Simulation summary

crystal & space group & system & method & remark & result \\
\hline
CdS (cadmium sulfide) & R3m, No. 160 & Bi(S) defect (site 3 of 3), sublattice concentration 1/12 & r2SCAN meta-GGA & doubtful: the moment doesn't fit the electron count, so bands are partly filled on this k-mesh & net spin moment of the cell 0.778 μB; largest spin moment on one atom 0.248 μB \\
TiTaC2 & R-3m & - & r2SCAN meta-GGA & - & lattice constant a 3.117 Å; lattice constant c 60.80 Å \\